Simulation summary

Task: estimate the GGA-PBE result for RuRhCo₂ (P3m1).
Answer: DOS near EF (about ±0.4 eV) 1.113 states/eV per atom, spin polarisation near the Fermi level -9.92 % and largest local spin magnetic moment μ_spin 1.672 μB